Simulation summary

At the r²SCAN+rVV10 level, CuGa2Te4 (P-42m, No. 111) shows a bare conduction-electron plasma energy E_p of 2.85 eV, a minimum principal-axis bare plasma energy ħω_p,min of 2.23 eV, a lowest plasmon energy of 15.87 eV, a solar absorptance α_s (opaque) of 68 %, a luminous transmittance T_lum for a 10 nm thin film of 63 % and a spectral width of the hyperbolic regime of 0.20 eV. At the r2SCAN meta-GGA level, Hf2Ru3Ga2 (C2/m) shows a Fermi-level density of states g(E_F) in the presence of SOC of 0.52 per eV per atom.